Simulation summary

According to SCAN, GaAl4N3As2 (space group #1) (remark: doubtful: it includes the strain energy of another functional's geometry) has a formation energy referenced to the C2 phases of Ga5N3As2 and Al5N3As2 of 15.58 meV atom⁻¹.